Calculated properties

formula, symmetry, system, functional, result, lab value
Mg2 Pb2 S7 Zn3, "Cm, no. 8", lattice fixed to that of Mg2Cd2Zn3S7, GW (G₀W₀@r2SCAN), calculated E_g^dir 3.307 eV, -
stannite Cu2CdSnS4, "I-42m, no. 121", +0.5% uniaxial deformation along [100], hybrid DFT (HSE06), calculated E_g^dir 1.227 eV; elastic strain energy 0.071 meV/atom; tension-positive uniaxial stress 0.212 GPa, unstrained Cu2CdSnS4 (I-42m): band gap 1.37 eV
C4H10, P21/c, -3.6% biaxial strain in the (001) plane, SCAN, calculated E_g^dir 7.489 eV, -
C5H4F2OS2, "C2/c, no. 15", -, HSE06+D3(BJ), calculated E_g^dir 4.522 eV; arithmetic mean of the Voigt and Reuss shear moduli 3.98 GPa; VRH Young's modulus 10.22 GPa; Poisson's ratio (Voigt–Reuss–Hill average) 0.283, -
K1 O2 Y1, "P63/mmc, no. 194", -, GW (G₀W₀@PBE), calculated E_g^dir 5.857 eV, -
MgCdPb2O4, Pmm2, on the lattice of MgCdSn2O4, r2SCAN+D3(BJ), calculated E_g^dir 1.311 eV, -
Cu1 S2 Sb1, "Pnma, no. 62", at p = 3 GPa, DFT (PBEsol), calculated E_g^dir 1.053 eV, "Cu1 S2 Sb1 (Pnma) at ambient pressure: smallest direct gap 1.6 eV (300 K, optical absorption)"
Lu2 Nb1 O7 Y1, "Cmcm, no. 63", -, EV93, calculated E_g^dir 2.960 eV, -